bare Ru(0001), bis(cyclopentadienyl)ruthenium adsorbed on a full inhibitor layer of ethanol (bound by EtOH → C2H5O* + ½ H2; 5.7 per nm²), 1.57 nm² cell by r²SCAN+rVV10 (remark: not checked against measurements) → molecular E_ads, negative for exothermic adsorption -0.54 eV
clean (100) surface of TiN, bis(ethylcyclopentadienyl)ruthenium adsorbed on a full inhibitor layer of iodoethane (bound by EtI → C2H5* + I*; 1.7 per nm²), 1.78 nm² cell by rev-vdW-DF2//r²SCAN+rVV10 (remark: not checked against measurements) → molecular E_ads, negative for exothermic adsorption -1.40 eV
chlorinated monoclinic HfO2(-111), with 2.3 terminal Cl and 6.9 bridging Cl per nm², tricarbonyl(2,3-dimethylbutadiene)ruthenium adsorbed, 1.31 nm² cell by HSE06-D3(BJ)//r²SCAN+rVV10 (remark: not checked against measurements; includes the strain of a crowded layer) → molecular E_ads, negative for exothermic adsorption -0.74 eV
OH-terminated amorphous SiO2 (4.1 OH nm⁻²), tricarbonyl(trimethylenemethane)ruthenium adsorbed on a full inhibitor layer of (dimethylamino)dimethyl(octyl)silane (bound by SiMe2(nOct)(NMe2) + H* → SiC10H23* + C2H7N; 2.8 per nm²), less one molecule per cell,, 1.45 nm² cell by optB88-vdW//r²SCAN+rVV10 (remark: not checked against measurements; one patch of a glass that a learned potential made; the reference layer relaxed to a lower form; the slab has a lower form) → molecular E_ads, negative for exothermic adsorption -0.95 eV
amorphous Si3N4 with 4.3 NH2 and 4.3 NH per nm², carrying the product of N-H* + Ru(acac)2(CO)2 → N-Ru(acac)(CO)2* + Hacac, H2 adsorbed, 2.33 nm² cell by rev-vdW-DF2//r²SCAN+rVV10 (remark: not checked against measurements; one patch of a glass that a learned potential made; the precursor's own reaction is doubtful; the slab has a lower form) → molecular E_ads, negative for exothermic adsorption -0.32 eV
bare Cu(111), bis(N,N'-diisopropylacetamidinato)cobalt adsorbed, 1.48 nm² cell by r²SCAN+rVV10 (remark: a lower, reacted state exists; the adsorbed molecule has a nearly broken bond) → molecular E_ads, negative for exothermic adsorption -2.05 eV
clean Mo(110), dicarbonyl(cyclopentadienyl)cobalt adsorbed, 1.12 nm² cell by optB88-vdW//r²SCAN+rVV10 (remark: not checked against measurements; a structure isn't fully relaxed; the adsorbed molecule has a nearly broken bond) → molecular E_ads, negative for exothermic adsorption -4.07 eV
clean Pt(111), bis(acetylacetonato)dioxomolybdenum adsorbed, 1.67 nm² cell by RPBE//r²SCAN+rVV10 (remark: not checked against measurements; its electronic state is in doubt) → molecular E_ads, negative for exothermic adsorption 1.92 eV
Si(100)-(2×1), with one NH2 and one H on each dimer, and every NH2 on the same side of the row, tricarbonyl(trimethylenemethane)ruthenium adsorbed, 1.18 nm² cell by rev-vdW-DF2//r²SCAN+rVV10 (remark: not checked against measurements) → molecular E_ads, negative for exothermic adsorption -0.47 eV
rutile SnO2(110) with 4.7 nm⁻² terminal OH and 4.7 nm⁻² bridging OH, MoOCl4 adsorbed, 1.29 nm² cell by r²SCAN+rVV10 (remark: not checked against measurements; a lower, reacted state exists; includes a surface proton's move; sensitive to the slab's thickness) → molecular E_ads, negative for exothermic adsorption -1.26 eV
Si0.5Ge0.5(100)-(2×1), with one Cl on each dimer atom, SiCl4 adsorbed, 1.22 nm² cell by rev-vdW-DF2//r²SCAN+rVV10 (remark: not checked against measurements; one random arrangement of the alloy) → molecular E_ads, negative for exothermic adsorption -0.26 eV
bare W(110), triethylaluminium adsorbed on a full inhibitor layer of aniline (bound by aniline → C6H6N* + ½ H2; 2.7 per nm²), 1.48 nm² cell by r²SCAN+rVV10 (remark: not checked against measurements) → molecular E_ads, negative for exothermic adsorption -1.42 eV
clean a-Al2O3 surface, tricarbonyl(trimethylenemethane)ruthenium adsorbed on a full inhibitor layer of aniline (bound by aniline → C6H6N* + H*; 2.7 per nm²), 1.11 nm² cell by HSE06-D3(BJ)//r²SCAN+rVV10 (remark: not checked against measurements; one patch of a glass that a learned potential made) → molecular E_ads, negative for exothermic adsorption -1.08 eV
hydroxylated m-ZrO2(-111) slab carrying 4.5 bridging OH per nm², (2,4-dimethylpentadienyl)(ethylcyclopentadienyl)ruthenium adsorbed, 1.33 nm² cell by rev-vdW-DF2//r²SCAN+rVV10 (remark: not checked against measurements) → molecular E_ads, negative for exothermic adsorption -0.84 eV